TASK predicts that interstitial H near the interface of SiO2 on the polar faces of GaN (1.8 Å into the amorphous SiO2 from interface 1, the Ga face, (0001), of GaN against SiO2, bonded to 1 O at charge +1, bonded to 1 Si at charge -1) (remark: one site in one model; a metastable level in HSE06; includes a wider rearrangement of the stack; the H stays a proton, with its electrons on the stack's own atoms; its depth differs with its charge; the same calculation in HSE06 missed its lab check) has a (+1/0) charge transition level above the VBM of GaN of 2.91 eV.

HSE06-D3(BJ)//r2SCAN+rVV10 predicts that the reaction O-H* + InMe3 → O-InMe2* + CH4 (first ligand exchange) on hydroxylated monoclinic ZrO2(-111) with 2.3 terminal OH, 2.3 bridging OH and 2.3 H2O per nm² (cell cross-section 1.33 nm² parallel to the surface) (remark: r2SCAN+rVV10 missed its lab check on barriers; other bonds change too) has an Ea from the adsorbed state of 0.70 eV and an overall kinetic barrier for reaction and desorption (largest cumulative climb between any state and a later one) of 0.70 eV.

HSE06 predicts that an O vacancy with 2 N in place of 2 O beside it near the interface of amorphous HfO2 on amorphous SiO2 (1.2 Å into the amorphous HfO2 from interface 1) (remark: one site in one model; involves a charge at which two N have bonded as N2 or its anion; the defect moves or rebonds away from this site; an unsure charge correction; this method missed its lab check) has a (+6/+5) charge transition level above the a-HfO2 VBM of 1.73 eV.

r2SCAN predicts that an In atom (bonded to 6 O; to 5 O without the defect; 2.79 Å from the defect) at an O vacancy holding two H (charge +2; as one H on metal and a hydroxyl; the missing O was bonded to 2 In and 1 Ga; nearest metals Ga at 1.8 Å, In at 2.3 Å, In at 2.9 Å, In at 3.7 Å and Ga at 3.7 Å) in amorphous In-Ga oxide (In:Ga = 1:1) (remark: not checked against measurements; a learned potential made the glass; without the cell's charged background, about 0.2 eV higher per unit of positive charge; with the core hole its sign may differ) has an In 1s binding energy shift in the initial-state approximation, relative to the In mean in the pristine film of -0.39 eV and a ΔEB(In 1s, initial state) with respect to the same site in the defect-free cell of -0.05 eV.

r2SCAN+rVV10 on rev-vdW-DF2 geometries predicts that an ordered monolayer of the phosphonic acid C11H23O3P (R-PO(OH)2 → RPO3H* + ½ H2, R = undec-10-enyl) on clean Rh(111) single-crystal surface (grafting density 4.6 molecules/nm², 2 per simulation cell) (remark: this kind of calculation missed its lab check; such changes were mostly too negative) has a Φ_coated − Φ_uncoated of -1.44 eV.

RPBE//r2SCAN+rVV10 gives initially bare NbN(100), after replacing 10.3 N per nm² by 3 F each (0.78 nm² cell) (remark: a rebuilt layer, which a real surface needn't reach; the slab may be too thin) an electron work function of 5.91 eV and a change in surface work function compared with the surface before modification of 2.91 eV.

r2SCAN-D4//ωB97X-D3(BJ) gives the gas-phase protolysis Ru(CH3)Cp(CO)2 + CH3OH → Ru(CH3O)(CH3)(CO)2 + CpH (remark: the same calculation in ωB97M-V missed its lab check on activation energies; the saddle lies below the separated products) a Δ‡H at 298 K (singlet PES, referenced to separated reactants) of 96.0 kJ mol⁻¹.

r2SCAN gives a Zn atom (bonded to 4 O at 1.88 to 2.08 Å) in amorphous mixed oxide of indium, gallium and zinc in the atomic proportions 3:2:1 (pristine structure from quench run 7) (remark: such values missed their lab check; a learned potential made the glass) a QCC C_Q for Zn-67 of -24.4 MHz and an electric-field-gradient (EFG) asymmetry η of 0.49.

LAK with a full core hole on r2SCAN geometries predicts that an O atom (neighbours Zn at 1.95 Å (which has 4 O), Zn at 2.00 Å (4 O), Zn at 2.03 Å (5 O), In at 2.10 Å (5 O)) in amorphous In-Ga-Zn oxide (In:Ga:Zn = 2:1:2) (defect-free, quenched sample 5, 1 eV broadening, energy scale calibrated to ZnO's measured peak) (remark: such values missed their lab check; a learned potential made the glass) has a rising-edge energy at 0.25 Mb in the O K-edge absorption spectrum of 532.00 eV, an O K-edge absorption centroid position in the 528–548 eV window of 538.63 eV, a X-ray absorption peak energy Ep (O K edge, 1st of 2 peaks) of 534.6 eV and a position of the 2nd of 2 oxygen K-edge absorption peaks of 539.5 eV.

r2SCAN gives a near-interface interstitial H atom in the Al2SiO5-on-GaN(0001) stack (5.0 Å into amorphous Al2SiO5 from interface 1, Ga face (0001) of GaN against Al2SiO5, bonded to 1 O at charge +1 and to 1 Si at charge -1) (remark: one site in one model; the H stays a proton, with its electrons on the stack's own atoms; the same calculation in HSE06 missed its lab check) a U_eff (q = 0) of -4.00 eV.

PBEsol predicts that 1L-GeS in the SnS-type phase (at +4% strain along the zigzag axis with the other axis held, in a form that is relaxed from a start with the two planes slid opposite ways, and the metals close together between the chalcogens, on the polar form's lattice) (remark: not checked against measurements) has a ΔE vs. the polar structure of 145.20 meV per 4-atom cell.

LDA predicts that GaN (wurtzite), Zn content 8.33% and Zr content 8.33% of cation sites ((0001) film, -2% biaxial strain, Ga40Zn4Zr4N48 SQS cell, homogeneous polarization switching via the h-BN-like structure) (remark: not checked against measurements) has an energy barrier for polarization reversal of 552.1 meV per formula unit, an energy offset of the reversed-polarization state from the starting state, without dopant migration of 2.0 meV per formula unit and a half the switched polarization along c of 138.9 μC cm⁻².

HSE06 gives a Zn atom occupying a Sn lattice site in rutile stannic oxide (charge -1, spin 1/2, about Cs symmetry, nucleus: Sn with 6 O at 2.01 to 2.08 Å, 4.69 Å from the atom with the most spin) a net unpaired spin inside the atomic Voronoi polyhedron of 0.000 electrons.

r2SCAN+rVV10 predicts that the reaction O(surface) + Br2(g) → 2 Br(surface) + 1/2 O2(g) on initially bare tetragonal SrTiO3(001), TiO2-ended, after replacing 2.5 O per nm² by 2 Br each (1.21 nm² cell) (remark: not checked against measurements; a rebuilt layer, which a real surface needn't reach) has a ΔEr averaged over coverage from 0 to this value of -0.58 eV.

transition-state theory on r2SCAN+rVV10 predicts that the reaction Si-C + HCl → Si-Cl + H-C of one molecule with one Si-C bond in hydrogenated amorphous silicon carbide (SiC:H) with 42% H (modelled as Si40C44H60) (at one 1.89 Å bond picked for a low product, with the attacked Si bonded to 4 C, and the leaving C to 1 H and 3 Si at angles of 84°, 113° and 116° to the bond) (remark: not checked against measurements; the glass is a bond-switching model; may be several orders of magnitude too high; no tunnelling or back reaction) has an intrinsic rate constant at 25 °C with the molecule in place at the bond (log10 of the value in s⁻¹) of -11.0 and a reaction rate per bond at 25 °C in equilibrium with a gas reservoir at 1 bar (log10 of the value in s⁻¹) of -19.8.

harmonic transition-state theory on r2SCAN+rVV10//rev-vdW-DF2 predicts that the reaction of adsorbed Al(CH3)3Cl with adsorbed WO2Cl to form adsorbed Al(CH3)2Cl and WO2(CH3)Cl on W(110) (remark: the same calculation in rev-vdW-DF2 missed its lab check on barriers; only an estimate, as no saddle converged) has a common logarithm of the rate constant of the back reaction in s⁻¹ per site, at 300 °C and unit coverages of 6.9.

LDA predicts that perovskite BaZrO3 doped with Bi and K on the Ba site (1 and 1 per 8 formula units, respectively) (unstressed, most stable arrangement identified, Pm space group, pseudo-cubic notation with a ≤ b ≤ c) (remark: the same calculation in r2SCAN+rVV10 missed its lab check; the cell is polar, so this may be a frozen ferroelectric's response) has a frequency of the soft mode polarized along a of 129 1/cm, an ω_soft (E ∥ b) of 128 1/cm, a soft-mode frequency (E ∥ c) of 134 1/cm, a soft-mode fraction of the ionic dielectric constant along a of 0.13, a relative contribution of the soft mode to the lattice dielectric constant along b of 0.12 and a c-axis soft-mode contribution normalized to the c-axis ionic dielectric constant of 0.10.

RPBE on r2SCAN geometries predicts that Co diffusion by exchange with a vacancy in Mo3Al (Pm-3n) (on the Mo sublattice, in a pair with one Mo vacancy) (remark: not checked against measurements) has a solute–vacancy binding energy (positive = attractive) of 0.40 eV.

harmonic transition-state theory on optB88-vdW//rev-vdW-DF2 gives the surface reaction of adsorbed Al(CH3)3I with adsorbed Cu, giving adsorbed Al(CH3)2I and Cu(CH3), on the mixed Al/Cu-terminated (001) face of η2-CuAl with axes ordered b < c < a (remark: the same calculation in rev-vdW-DF2 missed its lab check on barriers; the barrier may be too low, as DFT didn't follow the whole path) a log10(kf/s⁻¹) at 200 °C, per site at unit coverages of 8.3, a log10(kf/s⁻¹) at 300 °C, per site at unit coverages of 9.2, a log10(kf/s⁻¹) at 400 °C, per site at unit coverages of 9.8 and a common logarithm of the rate constant of the back reaction in s⁻¹ per site, at 300 °C and unit coverages of 2.9.

PBEsol predicts that HfO2:Ti (Pca2₁, Ti on 6.25% of cation sites) ((111) thin film, in-plane biaxial strain -2%, one Hf30Ti2O64 quasirandom supercell, homogeneous ferroelectric switching with the path passing through the tetragonal polymorph) (remark: not checked against measurements) has an energy barrier for polarization reversal of 59.8 meV per formula unit, an energy offset of the reversed-polarization state from the starting state, without dopant migration of -1.5 meV per formula unit and a half the switched polarization along c of 58.9 μC cm⁻².

HSE06 on r2SCAN geometries gives an O atom (bonded to 4 In; 3.44 Å from the defect) at interstitial H (charge -1; as a hydroxyl; nearest metals In at 2.6 Å, In at 2.7 Å, In at 2.8 Å, In at 2.8 Å and In at 2.9 Å) in In2O3 (amorphous) (remark: such values missed their lab check; a learned potential made the glass; metals trap two of the electrons, and in HSE06 such forms are almost never as stable as charge +1; includes a lasting rearrangement of the glass) a nuclear quadrupole coupling constant C_Q of ¹⁷O of -3.61 MHz.

optB88-vdW//rev-vdW-DF2 gives the elementary reaction cyclo[C(CH3)(SiH)CHCHCHCH]_ads → cyclo[C(CH3)(Si)CHCHCHCH]_ads + H_ads over Si-terminated ZrSi2(021) (axis setting c < a < b) (remark: the same calculation in rev-vdW-DF2 missed its lab check) a forward barrier Ea,fwd, referenced to the adsorbed reactant of 0.31 eV.

RPBE//r2SCAN+rVV10 gives the etch step *Ga + *NH2 + HF(g) + H2O(g) → *Ga-F + H2O(g) + NH3(g) (HF turning NH2 into NH3, with H2O as the proton's relay) on GaN(0001), with NH2 on three in four of the top Ga atoms and NH3 on the rest (1.05 nm² cell) (remark: not checked against measurements; includes a rearrangement after desorption; the polar slab has an unscreened field) a desorption energy (E_des) of both product molecules of -2.63 eV.

ωB97M-V/C-PCM//B3LYP-D4 predicts that the aqueous cleavage of the In-O bond of In(OH)2(H2O)-OSn(OH)3 (a cluster model of an oxide of In, Ga, Zn or Sn, such as IGZO or ITO) by HF (with 3 extra explicit water molecules and 1 M etchant, route where the new group first attaches to the metal) (remark: this method missed its lab check; includes the metal's uptake of water; the metal may hold too few waters; forms with a further bridge, which can be much lower, were left out) has a Gibbs energy change ΔG for forming the prereaction complex from the separated reactants at 25 °C of -102.8 kJ mol⁻¹, a free energy of activation from the separated reactants to the first transition state at 25 °C (In–F bond formation with 2 hydrogen transfers) of -84.5 kJ mol⁻¹ and a Gibbs free energy of TS2 (In–O bond cleavage) relative to the separated reactants at 25 °C of -94.3 kJ mol⁻¹.

rev-vdW-DF2//r2SCAN+rVV10 gives the reaction BH2* → BH* + H* (decomposition of an adsorbed fragment; the group's H moves to a surface Si atom that is bonded to its site) at the two atoms of one dimer (Si-BH2 and bare Si) on otherwise H-covered 2×1 surface of 3C-SiC(001) (cell cross-section 1.52 nm² parallel to the surface) (remark: r2SCAN+rVV10 missed its lab check on barriers; other bonds change too; the surface rearranged as it relaxed) an activation energy of 0.82 eV and an activation energy of the reverse reaction of 0.99 eV.

r2SCAN on r2SCAN+rVV10 geometries predicts that a C atom (bonded to 3 H and C) of intact adsorbed HexSH on hydroxylated anatase TiO2(001) slab with 4.7 terminally bound OH per nm² of surface (at a coverage of 0.78/nm²) (remark: the real surface's full reconstruction is left out) has a ground-state q_Bader(C) of 0.03 e, a net Bader charge of the core-ionized carbon atom, core-hole charge included of -1.09 e and a Bader electron gain ΔN of the adsorbate in response to core ionization (overestimates the transferred charge) of 0.06.

DD-PBE0 + transition-state theory with r2SCAN prefactors gives one Cl atom replacing one O atom in amorphous In-Ga-Zn oxide (In:Ga:Zn atomic ratio 4:2:3) (site average) (remark: a learned potential made the glass; not checked against measurements; a lower hop is often missed; one hop doesn't show how mobile it is) a lg of the lowest-barrier Cl migration-hop rate in s⁻¹, charge +1, at 100 °C of -8.5, a lg of the lowest-barrier Cl migration-hop rate in s⁻¹, charge +1, at 250 °C of -2.5 and a lg of the lowest-barrier Cl migration-hop rate in s⁻¹, charge +1, at 400 °C of 0.8.

r2SCAN+rVV10 gives Co_3 adsorbed on TMS-functionalized α-cristobalite SiO2(101) (2.4 O-TMS and 2.4 OH groups per nm²) (lowest-energy geometry found, no chemical reaction with the support) (remark: this method missed its lab check; may include a change of the surface itself; an atom lies within the surface; rests on an intact structure that is metastable against reacting with the surface; the flat form isn't level) a binding energy per atom relative to isolated adatoms (positive = bound) of 1.23 eV, an E_detach (one atom to an isolated adatom) of 1.82 eV and an Eb/n relative to isolated gas-phase atoms (positive = bound) of 2.03 eV.

r2SCAN gives a Si dangling bond (backed by three Si) with P in place of the Si near the interface of HfSiO4 on Si(001) (0.6 Å into the Si from interface 2, the lower (001) face of Si against HfSiO4) (remark: one site in one model; shallow levels aren't counted) a stable charge q for EV ≤ EF ≤ EC of Si of 0.00 e.

B3LYP-D4/C-PCM predicts that neutral aqueous hydrolysis of Hf(OH)3–OHf(OH)3 (a cluster mimicking HfO2) at the Hf–O bond (pure-water hydrolysis, 2 explicit water molecules added) (remark: this method missed its lab check; the metal has fewer neighbors than in many solids, so may react far more easily than its film; the metal may hold too few waters; ωB97M-V's barriers on metals are below measured ones; forms with a further bridge, which can be much lower, were left out) has a Gibbs free energy rise ΔG (25 °C, between the two barrier-defining points of ωB97M-V) of 45.5 kJ mol⁻¹.

ωB97M-V/SMD//B3LYP-D4 gives the aqueous-phase oxidation of SiF-Si at its Si-Si bond (corner site, H-passivated Si10 cluster, (111) model) by ClO⁻ (3 extra explicit H2O, [etchant] = 1 M, multistep oxidation pathway) (remark: this method missed its lab check; the vibrations don't confirm a saddle) a ΔG_TS1 relative to the sum of the isolated reactants (Si–O bond making, T = 25 °C) of 40.9 kJ mol⁻¹.

DD-RSH-CAM gives a Mo atom occupying an Al lattice site in ordered Ga0.5Al0.5Sb (P-4m2) (alloy with an ordered atomic arrangement) a nearest-neighbour Mo–Sb distance, charge state +1 of 2.67 Å, a Mo dopant offset from the lattice site at q = +1 of 0.07 Å, a nearest-neighbour Mo–Sb distance, charge state 0 of 2.69 Å, a Mo dopant offset from the lattice site at q = 0 of 0.13 Å, a nearest-neighbour Mo–Sb distance, charge state -1 of 2.71 Å and a Mo dopant offset from the lattice site at q = -1 of 0.05 Å.